DFT results

orthorhombic Cu₂Se₃Si (No. 36); DFT-LDA (remark: doubtful: it includes the strain energy of another functional's geometry); formation energy: -0.16 eV/atom